r2SCAN+rVV10 gives the short-circuited Ru(0001)/Pca2_1-Hf0.5Zr0.5O2(111)/Ru(0001) heterostructure (6 cation planes thick, ordered alloy, hcp Ru strained to fit the film, abrupt single-domain model, polarization counted from cubic fluorite, with La in place of all the outermost cations and 1/2 O removed for each outermost cation at its top interface, polarized toward the top interface, at the interface that the polarization points away from) (remark: not checked against measurements) an area-normalised count of contacts from film hafnium to electrode ruthenium of 15.5 per nm², a smallest interatomic separation between film-side Hf and electrode-side Ru of 3.00 angstrom and an avg. contact length, film Hf to electrode Ru of 3.43 angstrom.